Calculated properties

| compound | symmetry | system | method | remark | net magnetic moment μ [Bohr magnetons per atom] |
|---|---|---|---|---|---|
| ZnFe2Se4 | C2/m | - | r²SCAN | doubtful: the cell isn't fully relaxed | 1.10 |
| CaCoNiSi2 | I-4 | - | DFT-LDA | - | 0.00 |
| Ti3Au5 | P4/mmm | shear strain of +0.75% between the [001] and [100] directions | GGA-PBEsol | doubtful: the run may have ended in a false, metastable or unconverged electronic or spin state | 0.00 |
| LaMnSbO6 | P312 | - | GGA-PBEsol | - | 0.33 |
| NdPd2Ge2 | I4/mmm | - | GGA-PBEsol | - | 0.70 |
| Mo4IrCoSi2 | P-4m2 | - | HSE | - | 0.23 |
| Ba3Sc2Cr2As2O5 | I4/mmm | - | r²SCAN | - | 0.00 |
| Mn5Fe2Pt3 | P4/mmm | - | GGA-PBEsol | - | 1.83 |
| Ba4HfSn2RuO12 | R-3m | - | HSE | - | 0.10 |
| EuCu4Sn2 | I4/mcm | - | PBEsol+SOC | - | 0.98 |
| Sc3Ag3ReSe8 | R-3m | - | HSE | - | 0.20 |
| SnZrVS6 | P3m1 | - | rev-vdW-DF2 | - | 0.11 |